Computed values

orthorhombic ordered Zr0.25Ti0.75O2 [Cmmm] by DFT-LDA => volume 10.6 Å³/atom
trigonal ordered Cd0.5Zn0.5O [P3m1], in the unit cell of MgZnO2 by GGA-PBE => mean distance to the nearest neighbour 1.970 Å, mean distance from the Cd site to its 4 nearest neighbours 2.084 Å
cubic BaAl2 [Fd-3m], in the unit cell of CaAl2 by SevenNet-l3i5 (machine-learned potential) => shear modulus (Hill average) 25.91 GPa, Young's modulus (Hill average) 71.89 GPa, elastic constant C11 166.5 GPa, elastic constant C12 76.45 GPa, elastic constant C44 17.59 GPa, Poisson's ratio (Hill average) 0.387
VIrSi [F-43m] by PET-OMat-S (machine-learned potential) => volume 15.8 Å³/atom
SbReVO6 [P21] by r²SCAN => largest spin moment on one atom 1.770 μB
monoclinic In2GaAl3N6 [Cm] by GGA-PBEsol => hole mass (harmonic mean over directions) 0.482 m_e
ordered In0.75Ga0.25S, sheet, +1% in-plane biaxial strain by r²SCAN => calculated band gap 2.26 eV
trigonal Hf2GeO6 [P-3m1] by GGA-PBE => calculated smallest direct gap 2.424 eV